Calculated properties

| Formula | Space group | Case | Theory | Remark | Formation enthalpy [eV] |
|---|---|---|---|---|---|
| Al$_{3}$Ga$_{2}$CuY$_{3}$ | P31m, No. 157 | neutral Y$_{Al}$, 27-atom simulation cell, with respect to the elemental phases | r2SCAN | - | 1.7 |
| GaF$_{3}$ (gallium fluoride) | Cmcm, No. 63 | neutral v$_{F}$ (site 4 of 4), 24-atom supercell, Ga-rich conditions | LDA | doubtful: it includes the strain energy of another functional's geometry | 2.0 |
| Sn2GeSi | Ama2 | neutral Si-on-Ge antisite, 32-atom cell, from the pure elements | HSE06 | doubtful: it includes the strain energy of another functional's geometry | 0.2 |
| YSb$_{4}$Te$_{7}$ | P-3m1, No. 164 | neutral Sb$_{i}$, 36-atom simulation cell, with respect to the elemental phases | rVV10 | - | 1.1 |
| In4AlPAs4 | Cm | neutral As vacancy (site 4 of 4), 30-atom cell, from the pure elements | LDA | doubtful: it includes the strain energy of another functional's geometry | 2.8 |
| Ru$_{2}$MnNb | P4/mmm, No. 123 | neutral Ru$_{Nb}$, 32-atom simulation cell, with respect to the elemental phases | r2SCAN+rVV10 | - | 2.5 |
| Hg$_{2}$Cd$_{3}$Te$_{5}$ | Cm, No. 8 | neutral Cd$_{i}$, 30-atom simulation cell, with respect to the elemental phases | HSE06 | - | 0.9 |
| Nb$_{2}$SnPtS$_{8}$ | - | neutral Pt$_{Nb}$ (site 2 of 2) in a sheet, 36-atom simulation cell, with respect to the elemental phases | PET-MAD-S 1.6 (machine-learned potential) | - | 2.3 |